bare GaAs(110), surface As atom (bonded to 3 Ga, and to Sn of the adsorbate; 0.4 Å below the adsorbate-free surface's top heavy atom) beside intact adsorbed Sn(NMe2)4, coverage 0.74 per nm² | HSE06 ΔSCF on r2SCAN+rVV10 geometries (remark: its lab check passed, but had no case like this; partly dissociated, with a bond stretched by over 18%) | As 3d5/2 binding energy shift relative to the substrate peak -0.03 eV
clean, distorted cubic TaN(100) surface, As atom (bonded to 3 H, and to Ta of the surface) of intact adsorbed AsH3, areal coverage of 0.65 per square nanometer | RPBE ΔSCF on r2SCAN+rVV10 geometries (remark: not checked against measurements; the thin slab distorts; the surface is metastable, as it has a lower form; the slab is probably too thin, so it may be 0.4 eV off; at best metastable, as a reacted form is lower) | As 3d5/2 BE shift from As with 3 bonded H neighbors in AsH3 vapor (WF of the adsorbate-free surface added) -2.15 eV